1. beta-dimolybdenum nitride, biaxial ε∥ = +2%, (001) plane: WC near-Fermi-level density of states (DOS, window half-width ≈ 0.2 eV) 0.682 states/eV per atom
2. Al₂C₂Hf₃Pb₃ in P-4m2: r2SCAN meta-GGA near-Fermi-level density of states (DOS, window half-width ≈ 0.2 eV) 0.438 states/eV per atom
3. C₂GePb₃ in P3m1: SCAN near-Fermi-level density of states (DOS, window half-width ≈ 0.2 eV) 0.203 states/eV per atom
4. CN₄Ta₂W₃ in Amm2, uniaxially strained by +1% along [001]: DFT (PBEsol) near-Fermi-level density of states (DOS, window half-width ≈ 0.2 eV) 0.329 states/eV per atom, energy relative to the unstrained structure 1.905 meV per atom, uniaxial tensile stress (negative in compression) 5.928 GPa
5. CoFeNiPt in Pmmm: RPBE near-Fermi-level density of states (DOS, window half-width ≈ 0.2 eV) 0.671 states/eV per atom, spin polarization P close to the Fermi level -43.27 %, highest spin moment of any atom 2.894 Bohr magnetons
6. Ga₂NP in R3m, uniaxially strained by -1.6% along [0001]: DFT (PBEsol) near-Fermi-level density of states (DOS, window half-width ≈ 0.2 eV) 0.070 states/eV per atom, energy relative to the unstrained structure 2.818 meV per atom, uniaxial tensile stress (negative in compression) -3.632 GPa
7. Au in Fm-3m, -0.8% biaxial strain in the (001) plane: DFT (PBE) near-Fermi-level density of states (DOS, window half-width ≈ 0.2 eV) 0.282 states/eV per atom, Fermi velocity averaged over the Fermi surface 13.48 10⁵ m/s
8. NbWS4 in P-6m2, +1% biaxial strain in the (0001) plane: LDA+SOC near-Fermi-level density of states (DOS, window half-width ≈ 0.2 eV) 0.436 states/eV per atom
9. CuS (copper(II) sulfide) in P4₂/mmc: DFT-LDA near-Fermi-level density of states (DOS, window half-width ≈ 0.2 eV) 0.376 states/eV per atom, Fermi velocity averaged over the Fermi surface 6.468 10⁵ m/s, C11 129.3 GPa, C12 43.66 GPa, C13 89.95 GPa, C33 229.6 GPa
10. ordered Hf₀.₂Zr₀.₈N in Immm: DFT (PBEsol) near-Fermi-level density of states (DOS, window half-width ≈ 0.2 eV) 0.308 states/eV per atom
11. AuPb₂Sn₂ in Aea2: r2SCAN meta-GGA near-Fermi-level density of states (DOS, window half-width ≈ 0.2 eV) 0.468 states/eV per atom
12. Co2InSn in P4mm, at 4 GPa: DFT (PBEsol) near-Fermi-level density of states (DOS, window half-width ≈ 0.2 eV) 1.364 states/eV per atom, Fermi velocity averaged over the Fermi surface 1.693 10⁵ m/s, spin polarization P close to the Fermi level -72.40 %, highest spin moment of any atom 1.140 Bohr magnetons
13. As₂Ga₄NSb in Pmm2: DFT (PBEsol) near-Fermi-level density of states (DOS, window half-width ≈ 0.2 eV) 0.155 states/eV per atom
14. Pt₂SnTe₆ in P-3m1: optB88-vdW near-Fermi-level density of states (DOS, window half-width ≈ 0.2 eV) 0.476 states/eV per atom
15. rock-salt ZnTe in Fm-3m: PBEsol+SOC near-Fermi-level density of states (DOS, window half-width ≈ 0.2 eV) 0.522 states/eV per atom, Fermi velocity averaged over the Fermi surface 6.063 10⁵ m/s
16. BaBiCu in P6₃/mmc, under 1 GPa: WC near-Fermi-level density of states (DOS, window half-width ≈ 0.2 eV) 0.145 states/eV per atom
17. Al₄BaHf in F-43m: LAK near-Fermi-level density of states (DOS, window half-width ≈ 0.2 eV) 0.659 states/eV per atom
18. AgMo in Cmmm, biaxial ε∥ = -1.2%, (010) plane: DFT (PBEsol) near-Fermi-level density of states (DOS, window half-width ≈ 0.2 eV) 0.701 states/eV per atom, Fermi velocity averaged over the Fermi surface 5.674 10⁵ m/s, energy relative to the unstrained structure 2.185 meV per atom, avg. in-plane stress (+ = tension) -1.873 GPa
19. ordered Cu₂Ge₀.₅Si₀.₅Sb₂ in Amm2: DFT (PBEsol) near-Fermi-level density of states (DOS, window half-width ≈ 0.2 eV) 0.452 states/eV per atom
20. MoNTi in I-4m2, biaxial ε∥ = -1.6%, (001) plane: r2SCAN meta-GGA near-Fermi-level density of states (DOS, window half-width ≈ 0.2 eV) 0.427 states/eV per atom, energy relative to the unstrained structure 9.255 meV per atom, avg. in-plane stress (+ = tension) -8.120 GPa
21. ordered Al₃Si₀.₅Ge₀.₅ in P-6m2, uniaxially strained by +3% along [1-100], zero transverse strain: LAK (remark: doubtful: the k-mesh, or the interpolation on it, may be too coarse) near-Fermi-level density of states (DOS, window half-width ≈ 0.2 eV) 0.425 states/eV per atom
22. ZrNb2TaN4 in Cm: DFT (PBE) near-Fermi-level density of states (DOS, window half-width ≈ 0.2 eV) 0.368 states/eV per atom
23. Al₂AuGaSb₄ in Cm: DFT (PBE) near-Fermi-level density of states (DOS, window half-width ≈ 0.2 eV) 0.413 states/eV per atom
24. BiInNi₂ in Pmn2₁, biaxial ε∥ = +1.5%, (010) plane: DFT (PBE) near-Fermi-level density of states (DOS, window half-width ≈ 0.2 eV) 0.652 states/eV per atom, energy relative to the unstrained structure 1.703 meV per atom, avg. in-plane stress (+ = tension) 1.157 GPa
25. MoPtS4 in P-6m2, -1.6% uniaxial strain along [11-20]: PBE+D3(BJ) near-Fermi-level density of states (DOS, window half-width ≈ 0.2 eV) 0.552 states/eV per atom, energy relative to the unstrained structure 1.491 meV per atom, uniaxial tensile stress (negative in compression) -1.538 GPa
26. Al₄IrNiPt₂ in Pmm2, fixed IrCo₂NiAl₄ cell: r2SCAN meta-GGA near-Fermi-level density of states (DOS, window half-width ≈ 0.2 eV) 0.324 states/eV per atom
27. Nb₃Sb in Pm-3n, +2% biaxial (111) strain at constant perpendicular cell length: DFT (PBEsol) near-Fermi-level density of states (DOS, window half-width ≈ 0.2 eV) 0.614 states/eV per atom, energy relative to the unstrained structure 17.95 meV per atom, avg. in-plane stress (+ = tension) 7.619 GPa
28. TiTaO4 in P-4m2, on the lattice of YTaO4: r2SCAN meta-GGA near-Fermi-level density of states (DOS, window half-width ≈ 0.2 eV) 0.282 states/eV per atom, spin polarization P close to the Fermi level 78.07 %, highest spin moment of any atom 0.637 Bohr magnetons
29. CrSe₂Zn in P3m1: DFT (PBE) near-Fermi-level density of states (DOS, window half-width ≈ 0.2 eV) 0.390 states/eV per atom, Fermi velocity averaged over the Fermi surface 3.017 10⁵ m/s, spin polarization P close to the Fermi level 100 %, highest spin moment of any atom 4.142 Bohr magnetons
30. B2 AlNi in Pm-3m: DFT (PBE) near-Fermi-level density of states (DOS, window half-width ≈ 0.2 eV) 0.420 states/eV per atom, Fermi velocity averaged over the Fermi surface 7.333 10⁵ m/s, free-carrier plasma energy averaged over all directions 7.128 eV, direction-averaged ρλ 7.428 10⁻¹⁶ Ω m²
31. Sc6GaTe2 in P-62m: DFT (PBEsol) near-Fermi-level density of states (DOS, window half-width ≈ 0.2 eV) 1.187 states/eV per atom, Hill-averaged shear modulus GH 46.46 GPa, isotropic Young's modulus in the Voigt–Reuss–Hill (VRH) scheme 116.0 GPa, C11 139.4 GPa, C12 55.88 GPa, C13 48.92 GPa
32. GeIr₃Si₂Ti₃ in P-6: BLYP near-Fermi-level density of states (DOS, window half-width ≈ 0.2 eV) 0.755 states/eV per atom